## hydroxyl-terminated hexagonal La2O3(0001) with a surface OH density of 10.0 nm⁻², reaction O-ZrCl3* + H2O → O-ZrCl2(OH)* + HCl (co-reactant's ligand exchange; following O-H* + ZrCl4 → O-ZrCl3* + HCl; the grafted Zr is bonded to one O and two OH of the surface), in-plane supercell area 1.20 nm²
transition-state theory on r2SCAN+rVV10 results
remark: this method missed its lab check on barriers; the barrier may be largely the molecule's release from another site; the products lie above the transition state
log10 k_ads→TS (k in s⁻¹) at 400 °C: 6.5

## trigonal YOF, silver at an interstitial site
HSE06 results
remark: this charge state isn't settled
shortest Ag–O bond length, q = +4: 2.05 Å
shortest Ag–O bond length, q = +1: 2.22 Å
shortest Ag–O bond length, q = -1: 2.46 Å

## aqueous [Ge(C6H5O7)]⁻, distorted trigonal pyramidal, singlet, ligand bound by 1 alcohol O and 2 carboxyl O, protonated at carboxyl O; ligand, in any protonation state: citrate
ωB97M-V/SMD//B3LYP-D4 with no outer waters results
intrinsic atomic orbital partial charge on germanium: 0.91 e
q(citrate), IAO: -1.91 e
maximum hydrogen IAO charge: 0.393 e

## α-Al2O3 (No. 167), hafnium–vacancy defect pair (Hf_Al–V_Al), charge 0, spin 1, about C1 symmetry, nucleus: O with 3 Al at 1.87 to 1.93 Å, 3.26 Å from the atom with the most spin
HSE06 results
¹⁷O HFC principal value Aii (lowest in magnitude): 36.1 MHz
¹⁷O principal hyperfine coupling constant (middle by magnitude): 36.4 MHz
¹⁷O principal hyperfine coupling constant (largest in magnitude): -148 MHz
core contribution to the ¹⁷O Fermi contact term: 51.4 MHz